At the r2SCAN+rVV10 level, C13H12Cl2N2OZn (space group P-1) shows a computed energy band gap of 2.37 eV.